- Si(111) with every top Si atom bearing a single H, etch step (*Si)GeH2F + HF(g) → *SiH + GeH2F2(g) (HF breaking the last Ge-Si back bond), 1.15 nm² supercell: transition-state theory on ωB97M-V//r²SCAN+rVV10 with a CCSD(T) cluster correction (remark: r2SCAN+rVV10 missed its lab check on barriers) log10 of the rate of passing over the activation barrier in s⁻¹ per available site, gas reactant at 1 Torr, 25 °C -26.2, log10 of the rate of passing over the activation barrier in s⁻¹ per available site, gas reactant at 1 Torr, 250 °C -13.8, log10 of the rate of passing over the activation barrier in s⁻¹ per available site, gas reactant at 1 Torr, 600 °C -7.1, log10 of the unimolecular rate constant in s⁻¹ at 25 °C, adsorbed state to transition state -22.3, log10 of the unimolecular rate constant in s⁻¹ at 250 °C, adsorbed state to transition state -7.6, log10 of the unimolecular rate constant in s⁻¹ at 600 °C, adsorbed state to transition state 0.3